With ωB97M-V//r2SCAN+rVV10, we obtain for the reaction Zr* + 4 F* + Al(CH3)3(g) → Zr vacancy + ZrF3(CH3)(g) + AlF(CH3)2(g) at a top Zr atom (originally bonded to 6 F) on amorphous ZrF4 (1.39 nm² cell) (remark: r2SCAN+rVV10 missed its lab check on which materials etch; one site of one small amorphous model) a total reaction energy per atom removed of 3.19 eV.
With ωB97M-V//r2SCAN+rVV10, we obtain for the reaction Al* + 3 F* + Hhfac(g) → Al vacancy + AlF2(hfac)(g) + HF(g) at a top Al atom (originally bonded to 3 F and 3 O) on fluorinated α-Al2O3 (0001) surface with an F coverage of 10.2 nm⁻² (in a rebuilt form of the surface, 1.37 nm² cell) (remark: r2SCAN+rVV10 missed its lab check on which materials etch; the starting site has a lower form; the surface has many rebuilt forms, and lower ones may exist) a total reaction energy per atom removed of 3.65 eV.
Calculations on the reaction Hf* + 4 F* + 4 SiCl4(g) → Hf vacancy + HfCl4(g) + 4 SiFCl3(g) at a top Hf atom (originally bonded to 6 F) on glassy HfF4 (1.39 nm² cell) with r2SCAN+rVV10 (remark: this method missed its lab check on which materials etch; one site of one small amorphous model) yield a total reaction energy per atom removed of 1.59 eV.
Calculations on the reaction Hf* + 4 F* + 3 SiH4(g) → Hf vacancy + HfH3F(g) + 3 SiH3F(g) at a top Hf atom (originally bonded to 6 F) on HfF4(100) (1.52 nm² cell) with RPBE//r2SCAN+rVV10 (remark: r2SCAN+rVV10 missed its lab check on which materials etch) yield a total reaction energy per atom removed of 4.37 eV.
With HSE06-D3(BJ)//r2SCAN+rVV10, we obtain for the reaction Al* + 3 F* + HNMe2(g) → Al vacancy + AlF2(NMe2)(g) + HF(g) at a top Al atom (originally bonded to 5 F) on α-AlF3(11-20) (1.39 nm² cell) (remark: r2SCAN+rVV10 missed its lab check on which materials etch) a total reaction energy per atom removed of 4.74 eV.
Calculations on the reaction La* + 3 F* + SiBr4(g) → La vacancy + LaF2Br(g) + SiFBr3(g) at a top La atom (originally bonded to 9 F) on LaF3 surface with (0001) orientation (1.33 nm² cell) with HSE06-D3(BJ)//r2SCAN+rVV10 (remark: r2SCAN+rVV10 missed its lab check on which materials etch) yield a total reaction energy per atom removed of 5.31 eV.
With HSE06-D3(BJ)//r2SCAN+rVV10, we obtain for the reaction Y* + 3 F* + HNMe2(g) → Y vacancy + YF2(NMe2)(g) + HF(g) at a top Y atom (originally bonded to 8 F) on YF3 surface with (010) orientation (1.66 nm² cell) (remark: r2SCAN+rVV10 missed its lab check on which materials etch) a total reaction energy per atom removed of 7.29 eV.
With rev-vdW-DF2//r2SCAN+rVV10, we obtain for the etch reaction ZnF2(s) + TMEDA(g) → ZnF2(TMEDA)(g) (TMEDA = tetramethylethylenediamine) of bulk crystalline ZnF2 (P42/mnm) (remark: only r2SCAN+rVV10 has a lab check's verdict) a total reaction energy per atom removed of 0.53 eV.